- H-terminated Si(100)-(2×1) (initially one H per dimer atom) with 5.1 H atoms per nm² replaced by Br, recoil ejection of SiBr from the surface, kick along the outward normal to the group SiBr as a whole, which has 3 Si-Si bonds to the surface and whose Si lies 2.08 Å below the highest atom, 1.18 nm² cell at 0 K: DFT-r2SCAN (remark: Bader's method divides the host's own bonds unreliably) q(Si) of the kicked atom (Bader partitioning, before recoil) 0.58 e, average Bader charge on the bonded Si neighbours prior to recoil 0.21 e